Computed values

| formula | case | theory | remark | result |
|---|---|---|---|---|
| a-SiCN:H with 39 at.% H (modeled as Si36N22C28H54) | one triplet O2 molecule | transition-state theory on rev-vdW-DF2 on r2SCAN+rVV10 geometries | not checked against measurements; the glass is a bond-switching model; the search can miss sites where the gas takes an electron or reacts; uncertain by an order of magnitude or more; a real film may be far more permeable | dilute-gas permeability at 25 °C (log10 of the value in mol/(m s Pa), median of 5 cells) -20.8; dilute-gas permeability at 200 °C (log10 of the value in mol/(m s Pa), median of 5 cells) -18.6; dilute-gas permeability at 400 °C (log10 of the value in mol/(m s Pa), median of 5 cells) -17.4 |
| elementary step MoBr4* + SiCl3* → MoBr3* + SiBrCl3* on Si-terminated Mo3Si(110) | - | harmonic transition-state theory on optB88-vdW//rev-vdW-DF2 | the same calculation in rev-vdW-DF2 missed its lab check on barriers | log₁₀(k1/s⁻¹), forward step, per site with θ = 1 for each adsorbed reactant, T = 200 °C 3.1; log₁₀(k1/s⁻¹), forward step, per site with θ = 1 for each adsorbed reactant, T = 300 °C 4.8; log₁₀(k1/s⁻¹), forward step, per site with θ = 1 for each adsorbed reactant, T = 400 °C 5.9 |